DFT results

crystal	symmetry	functional	calculated minimum direct energy gap [eV]
Mg4Zn2S3Se3	P3m1	optB88-vdW	2.055